Calculated properties

At the r2SCAN with independent particles and HSE06's gap, at long wavelengths level, Li2B2Se5 (Cmcm) (gap: HSE06, wavelength: 589, thickness: 500) shows a zero-frequency IPA refractive index n(0) of 2.28 and a zero-frequency birefringence at the independent-particle level of 0.499.
At the r2SCAN+rVV10 with independent particles and HSE06's gap, at long wavelengths level, tetragonal NaAg₄F₅ (I4/m, no. 87) (gap: HSE06, wavelength: 589, thickness: 500) shows a zero-frequency IPA refractive index n(0) of 1.98 and a zero-frequency birefringence at the independent-particle level of 0.036.